{"formula": "antipolar Pbca-HfO₂ with 6.25% of the host cations replaced by gadolinium and 1.56% of the oxygen sites left vacant to compensate", "case": "in-plane lattice fixed to the polar phase's (001) plane at -3% biaxial strain, most stable orientation of this phase, one Hf₃₀Gd₂O₆₃ special quasirandom structure", "xc": "r²SCAN+rVV10", "Gd effective coordination number": 6.9, "mean bond length around Gd [angstrom]": 2.306, "Hf effective coordination number": 6.6, "mean bond length around Hf [angstrom]": 2.121, "O effective coordination number": 3.4, "mean bond length around O [angstrom]": 2.125}